Calculated properties

amorphous In-Zn oxide (In:Zn = 1:3), In atom (bonded to 6 O at 2.13 to 2.27 Å), defect-free, quenched sample 6
functional: r²SCAN
remark: such values missed their lab check, which had only other elements; a learned potential made the glass
quadrupole coupling C_Q of ¹¹⁵In: -128 MHz
field-gradient asymmetry η: 0.32

the reaction Pt(Cp)* → Pt* + (Cp)* on Pt(111)
functional: rev-vdW-DF2
Pt-C distance in the transition state (breaking bond): 2.49 Å
magnitude of the transition state's imaginary frequency (rigid slab): 85 cm-1
net Bader charge on the adsorbate in the transition state: 0.06 e
zero-point correction to the forward barrier: -0.07 eV

zinc-blende GaAs (space group F-43m), Os on Ga's site, charge 0, spin 1/2, about C3v symmetry, nucleus: As with 4 Ga at 2.45 to 2.46 Å, 6.24 Å from the atom with the most spin, mean of 3 alike
functional: r2SCAN on HSE06 geometries
remark: sensitive to the k-mesh; the isotropic part lacks core polarization; in a test radical the isotropic part was over 25% off the all-electron value
isotropic ⁷⁵As hyperfine coupling a: 72.1 MHz
axial ⁷⁵As hyperfine coupling b (A∥ = a + 2b): 6.26 MHz

otherwise clean AlAs(110), reaction SiH3* → SiH2* + H* (decomposition of an adsorbed fragment; the group's H moves to a surface Al atom that is two bonds from its site, and its Si atom bonds to a surface As atom that is three or more bonds from its site) at two bonded surface atoms (Al-SiH3 and As-H), 1.36 nm² cell
functional: r2SCAN+rVV10
remark: this method missed its lab check on barriers
activation barrier: 0.85 eV
reverse barrier: 0.81 eV

fcc-Ir(111)/hcp-Ru(0001)/fcc-Ir(111) with a 7-atomic-layer Ru film, listed from the bottom up, strained by up to 0.4%, close-packed rows parallel, the two leads twinned
functional: r2SCAN + Landauer transport
remark: this method missed its lab check on sharp joins of pure metals; an idealized interface
specific resistance: 0.483 fΩ m²
mean electron reflection probability: 47.6 %
Landauer conductance per area: 0.9838 ×10¹⁵ S/m²

Sc in place of one Si atom 3.3 Å below the Ni/Si-terminated NiSi(010) surface, axes b < a < c
functional: RPBE on rescaled rev-vdW-DF2 geometries
remark: the same calculation in rev-vdW-DF2 missed its lab check on pure metals
substitution energy (Sc taken from solid Sc, Si returned to solid Si): 0.03 eV
segregation energy (from the like site 5.0 Å deep, negative if this site is favored): -0.34 eV

amorphous indium gallium zinc oxide with an atomic ratio of In:Ga:Zn = 3:2:1, O atom (bonded to 2 In and 1 Ga; 1.74 Å from the defect) at interstitial H (charge +1; as a hydroxyl; nearest metals Zn at 2.4 Å, Ga at 2.5 Å, Zn at 2.5 Å, In at 2.9 Å and In at 3.1 Å)
functional: HSE06 on r2SCAN geometries
remark: such values missed their lab check; a learned potential made the glass; the sign means little, as η is near 1
quadrupole coupling C_Q of ¹⁷O: 5.26 MHz

one added water molecule (whole or as two hydroxyls) in amorphous Ga-Zn oxide (Ga:Zn = 5:1), charge 0, as a whole molecule, with O bonded to Ga at 2.14 Å
functional: r²SCAN
remark: a learned potential made the glass
highest harmonic wavenumber of the defect's atoms, with the host held: 3636 cm-1
Bader charge of that O: -1.24 e

p(2×2) asymmetric-dimer reconstruction of clean Ge(100), surface Ge atom (bonded to 3 Ge, and to N of the adsorbate; 0.6 Å below the adsorbate-free surface's top heavy atom; one of 2 alike) beside intact adsorbed HfCp(NMe2)3, coverage 0.78 per nm²
functional: r2SCAN ΔSCF on r2SCAN+rVV10 geometries
remark: its lab check passed, but had no case like this; partly dissociated, with a bond stretched by over 18%; a 3p hole stands in for the 3d one
core-level Ge 3d5/2 binding energy (from the vacuum level of the adsorbate-free surface, calibrated to one measured line): 34.10 eV
core-level Ge 3d5/2 binding-energy shift (relative to the substrate's own line): 0.30 eV
initial-state part of the Ge 3d5/2 shift (relative to the substrate's own line): 0.23 eV
final-state (screening) part of the Ge 3d5/2 shift (relative to the substrate's own line): 0.07 eV

α-phase Ga₂O₃ (R-3c) where Ta occupies 1.56% of the Ga sites, dopant density 6.5 × 10²⁰ cm⁻³, periodic array of neutral dopants, at the undoped r2SCAN lattice, site symmetry 1, no spin-orbit coupling
functional: LAK on r2SCAN geometries
remark: the same calculation in HSE06 missed its lab check; another form is close in energy, and other methods may prefer it
optical effective mass (undoped host with as many electrons in rigid bands): 0.377 m_e
unscreened plasma energy (undoped host with as many electrons in rigid bands): 1.54 eV

RuAl (space group Pm3̄m, cubic), vacancy-mediated migration of Ta, starting from Ta on Ru's site and a vacancy of Ru, whose lowest pair has Ta moved to Al's site
functional: optB86b-vdW on r2SCAN geometries
remark: the same calculation in r2SCAN missed its lab check; an upper bound
activation energy of diffusion at a fixed vacancy concentration: 2.01 eV

cubic GaP, Geᵢ diffusion, path: the lowest for long-range travel, charge 0
functional: DD-r2SCAN
remark: a rival form or path lies close; not checked against measurements
migration volume (positive if pressure raises the barrier): 0.4 Å³
slope of the migration barrier with tensile biaxial strain in the (001) plane (minimum over orientations): -38 meV/%
slope of the migration barrier with tensile biaxial strain in the (001) plane (maximum over orientations): 62 meV/%
slope of the migration barrier with tensile strain under uniaxial stress along [110] (minimum over orientations): -94 meV/%
slope of the migration barrier with tensile strain under uniaxial stress along [110] (maximum over orientations): 56 meV/%

PtAl₂ (space group Fm3̄m, cubic), freestanding 0.21 nm thick membrane with (110) surface orientation, made, 1 atomic layer, 300 K, current along [001]
functional: PBEsol + non-self-consistent spin-orbit coupling on rescaled r2SCAN geometries
remark: not checked against measurements
ballistic conductance per width: 2.62 G₀/nm
ballistic conductance per cross-sectional area: 0.972 ×10¹⁵ S/m²
ratio to the bulk's ballistic conductance per area: 1.12
ratio to the bulk's conductivity (at the same constant relaxation time): 0.831

the reaction Ta(CH3O)5(NH3)* → Ta(CH3O)5* + NH3* on N-terminated ε-TaN(10-11)
functional: harmonic transition-state theory on optB88-vdW//rev-vdW-DF2
remark: the same calculation in rev-vdW-DF2 missed its lab check on barriers
log10 of the forward rate constant in s⁻¹ (200 °C): 12.3
log10 of the forward rate constant in s⁻¹ (300 °C): 12.6
log10 of the forward rate constant in s⁻¹ (400 °C): 12.9
log10 of the backward rate constant in s⁻¹ (300 °C, per site at unit coverages): 0.2

Si-site P complexed with H in the vicinity of the Si(001)–Si₄O₅N₂ interface, 1.0 Å into the Si from interface 1
functional: r²SCAN
remark: one site in one model; shallow levels aren't counted
stable charge across the gap of Si: 0.00 e

hydroxylated α-Al₂O₃(0001) with a bridging OH density of 15.3 nm⁻², band of the rock of CH2 bonded to C and Si (mixed with the Si-C stretch of CH2 bonded to C and Si; the lower in wavenumber of 2 such; one mode per cell) at the reacting site after the step O-H* + Si(nPr)Cl3 → O-Si(nPr)Cl2* + HCl, 1.4 nm² cell
functional: rev-vdW-DF2
remark: not checked against measurements; the product may have lower forms
infrared intensity (per cell, field normal to the surface): 18 km/mol

Si₀.₅Ge₀.₅(100) with OH on each dimer's Si and H on its Ge, alternating sides along the row, recoil ejection of H from the surface, kick along the outward normal to the H atom, which has 1 H-Ge bond to the surface and lies 0.64 Å below the highest atom, 1.22 nm² cell at 0 K
functional: r2SCAN molecular dynamics
remark: not checked against measurements; from the kinematics of one elastic head-on hit from behind, so not a sputtering threshold
minimum He ion energy to give the threshold recoil: 5.03 eV
minimum Ne ion energy to give the threshold recoil: 17.8 eV
minimum Ar ion energy to give the threshold recoil: 33.7 eV
minimum Kr ion energy to give the threshold recoil: 68.8 eV
minimum Xe ion energy to give the threshold recoil: 107 eV
minimum electron energy to give the threshold recoil: 1.48 keV

substitutional Na on the Ni site in amorphous Ni₅₀Zr₅₀, mean over sites
functional: r²SCAN
remark: this method missed its lab check; a learned potential made the glass; only 1 site gave a value; sites were chosen for an easy hop of the host's atom
activation energy of the vacancy hop relative to Ni's own (barrier difference less binding): -0.67 eV

amorphous InGaO_x (In/Ga = 3/1), In atom (neighbours O at 2.11, 2.14, 2.20, 2.21 and 2.39 Å; H at 1.85 Å; nearest metal Ga at 3.23 Å; 1.85 Å from the defect) at an O vacancy holding two H (charge 0; as two H on metals; the missing O was bonded to 3 In and 1 Ga; nearest metals Ga at 2.1 Å, In at 2.2 Å, In at 2.2 Å, In at 2.3 Å and In at 3.6 Å)
functional: r²SCAN
remark: such values missed their lab check, which had only other elements; a learned potential made the glass
quadrupole coupling C_Q of ¹¹⁵In: 198 MHz
field-gradient asymmetry η: 0.77

amorphous HfO₂ sandwiched between W(110) electrodes with 6.2 additional O atoms/nm², O atom (bonded to 1 Al at 1.82 Å, 1 Hf at 2.05 Å and 1 W at 2.12 Å; bonded to the added Al; 1.3 Å outside the electrode's outer plane) at Al on W's site (in the electrode's outer plane) in a stack
functional: LAK ΔSCF on r2SCAN geometries
remark: atoms' shifts narrowly missed their lab check; one small model of the interface; the stack has a lower, rebuilt form; the oxide's binding energies are probably too high
core-level O 1s binding energy (from the Fermi level, calibrated to one measured line): 530.46 eV

Ag impurity at the hcp-Ru Σ13(314̄0)[0001] STGB, one solute atom per 0.83 nm²
functional: GGA-PBEsol
remark: the same calculation in r2SCAN missed its lab check
segregation energy from a substitutional site in bulk Ru (negative if bound) (most stable site): -1.13 eV

tetragonal polymorph of ZrO₂ (P42/nmc) with cerium replacing 12.5% of the host cations, clamped to the polar phase's (111) plane at +2% biaxial strain, in its own lowest orientation, one quasi-random Zr28Ce4O64 cell
functional: r²SCAN
remark: the same calculation in r2SCAN+rVV10 missed its lab check; the tetragonal cell is distorted, and is tetragonal only on average
energy relative to the polar Pca21 film: 1.8 meV per formula unit

OH-terminated m-ZrO₂(001) (7.5 bridging OH nm⁻²), C atom (in C6H18N3Zr; bonded to 3 H and N; one of 6 alike) of the adsorbed product of the step O-H* + Zr(NMe2)4 → O-Zr(NMe2)3* + HNMe2, coverage 0.93 per nm²
functional: r2SCAN ΔSCF on r2SCAN+rVV10 geometries
remark: not checked against measurements; the product may have lower forms
core-level C 1s binding-energy shift (relative to C bonded to 3 H and N in gaseous Zr(NMe2)4, a mean over 8 such atoms): -0.46 eV
initial-state part of the C 1s shift (relative to C bonded to 3 H and N in gaseous Zr(NMe2)4, a mean over 8 such atoms): 0.54 eV
final-state (screening) part of the C 1s shift (relative to C bonded to 3 H and N in gaseous Zr(NMe2)4, a mean over 8 such atoms): -1.00 eV

bare Si(100), with buckled dimers (p(2×2)), Mo atom (in ClMoO2; bonded to 2 O and Cl, and to Si of the surface) of reacted MoO2Cl2 (split into ClMoO2 (on Si) and Cl (on Si)), coverage 0.85 per nm²
functional: r2SCAN ΔSCF on r2SCAN+rVV10 geometries
remark: not checked against measurements; other products may be lower; less sure, as electrons probably drifted into a level that the hole pulls down; about the mean of a spin-split line; less sure for a transition metal in a compound
core-level Mo 3d5/2 binding-energy shift (relative to Mo bonded to 2 O and 2 Cl in gaseous MoO2Cl2): -5.08 eV
final-state (screening) part of the Mo 3d5/2 shift (relative to Mo bonded to 2 O and 2 Cl in gaseous MoO2Cl2): -2.94 eV

1L In₂S₂Se (α-In₂Se₃ prototype, bottom→top S-In-S-In-Se), the polar form is the one with its fourfold metal below, in a form with the polarity reversed, on its own relaxed lattice
functional: GGA-PBEsol
remark: not checked against measurements
energy relative to the polar form: 0.08 meV per 5-atom cell

short-circuited VN(001)/KNbO₃(001)/VN(001) heterostructure with KNbO₃ in the tetragonal P4mm phase, 17 cation planes thick, ending in KO, rock-salt VN strained to fit the film, started as one domain, polarity named as it started
functional: r2SCAN+rVV10
remark: not checked against measurements; the film split into two opposed domains, so its polarization and field are only means; carriers spilled into the film in r2SCAN+rVV10, so barriers and fields reflect a pinned band edge, not the interface; rough, as the potential in the film isn't linear
electric displacement field in the film's middle: 4.9 μC/cm²

wurtzite AlN (space group P63mc), O on N's site next to Zr on Al's site, charge +1, spin 1/2, about Cs symmetry, nucleus: Zr with 4 N at 2.04 to 2.69 Å and 1 O at 2.20 Å, part of the defect and with the most spin
functional: r2SCAN on HSE06 geometries
remark: hardly checked against measurements for such a metal; much of the isotropic part may be the PAW potential's error; the isotropic part is numerically unsure by about 3 MHz; the orbital term is left out, and may be large; the isotropic part lacks core polarization; in a test radical the isotropic part was over 25% off the all-electron value
isotropic ⁹¹Zr hyperfine coupling a: 95.3 MHz

Ruddlesden-Popper Ca4Ti3O10, (001) film at +2% biaxial strain, space group Pc
functional: r2SCAN+rVV10
remark: not checked against measurements; the Ruddlesden-Popper cell can't hold tilts that may lower it
strain energy relative to the stress-free cell: 119.6 meV per formula unit
mean in-plane stress (positive if tensile): 4.1 GPa

clean Cu(111) + 6.1 N/nm², recoil ejection of N from the surface, kick along the outward normal to the N atom, which has 4 N-Cu bonds to the surface and lies 0.16 Å below the highest atom, 0.66 nm² cell at 0 K
functional: r2SCAN molecular dynamics
remark: this method missed its lab check on differences between elements' cohesive energies
threshold recoil energy: 6.02 eV
ratio of the threshold recoil energy to the frozen-atom removal energy: 1.13

Al(MeCp) adsorbed on Al-terminated D023-ZrAl3(110)
functional: rev-vdW-DF2
remark: this method missed its lab check
adsorption energy (negative if bound): -1.91 eV
formation energy (against Al(s), CH4(g) and H2(g)): 5.32 eV

SiO₂(101) (α-cristobalite, 4.9 single silanols/nm²), band of the O-H stretch of weakly hydrogen-bonded OH bonded to Si (the higher in wavenumber of 2 such; 2 modes per cell) at the reacting site before the step O-H* + SiMe3(NEt2) → O-SiMe2(NEt2)* + CH4, 1.6 nm² cell
functional: GGA-PBEsol
remark: such values missed their lab check in r2SCAN+rVV10
harmonic wavenumber (intensity-weighted mean): 3589 cm-1

orthorhombic SrBi₂Ta₂O₉ (space group Cmc2₁, orthorhombic), P dopant on a Bi site
functional: r²SCAN
Bader charge of the P atom (defect charge +2): 3.88 e
Bader charge of the P atom (defect charge 0): 3.88 e